DFT results

BaCu2As2 (space group I4/mmm), (100) surface, 10.5 Å film by r2SCAN+D3(BJ) -> surface energy 1.1 J/m²
Al2NP (space group R3m), (11-20) surface, 3.5 Å film by PBEsol -> surface energy 0.5 J/m²
monoclinic ordered W₀.₇₅Mo₀.₂₅ (space group P2₁/m), (010)-oriented surface, 6.7 Å film by EAM (force field) -> surface energy 2.5 J/m²
theta-Al2O3 (space group C2/m), (100) surface, 11.5 Å film by PET-OMAD-S (machine-learned potential) -> surface energy 0.7 J/m²; vs measured: Al2O3 (phase not stated): mean surface energy 0.905 J/m² (polycrystal)
orthorhombic CoFe (space group Imma), (010)-oriented surface, 7.9 Å film by PET-OMat-S (machine-learned potential) -> surface energy 2.4 J/m²
tetragonal IrPtAl₂ (space group P4/mmm), (110)-oriented surface, 6.1 Å film by PBE -> surface energy 1.9 J/m²
alpha-tungsten disilicide, (001)-oriented surface, 3.9 Å film by PW91 (remark: doubtful: it includes the strain energy of another functional's geometry) -> surface energy 2.3 J/m²
pyrite-type silicon diphosphide (space group Pa3̄), (001)-oriented surface, 8.5 Å film by PET-OMat-S (machine-learned potential) -> surface energy 0.5 J/m²
tetragonal WGeSi (space group I4mm), (110)-oriented surface, 9.2 Å film by PET-OMat-S (machine-learned potential) -> surface energy 1.7 J/m²
orthorhombic Ga₂AlSb₃ (space group Imm2), (100)-oriented surface, 6.5 Å film by PBEsol -> surface energy 0.6 J/m²
rutile tin dioxide (space group P4₂/mnm), (100)-oriented surface, 9.5 Å film by PBEsol -> surface energy 1.3 J/m²
trigonal VCrSe₂ (space group P3̄m1), (101̄0)-oriented surface, 12.6 Å film by PBEsol (remark: not the ground state; doubtful) -> surface energy 0.4 J/m²
eta-AuSn₄ (space group Ccce), (001)-oriented surface, 13.1 Å film by PBE -> surface energy 0.4 J/m²
orthorhombic Hf₂CSi (space group Pmn2₁), (100)-oriented surface, 4.8 Å film by PBE (remark: doubtful: it includes the strain energy of another functional's geometry) -> surface energy 2.4 J/m²
tetragonal AuIn (space group P4/mmm), (110)-oriented surface, 10.7 Å film by revPBE (remark: doubtful: it includes the strain energy of another functional's geometry) -> surface energy 0.2 J/m²
orthorhombic YAlGe (space group Cmcm), (100)-oriented surface, 6.1 Å film by PBE -> surface energy 1.2 J/m²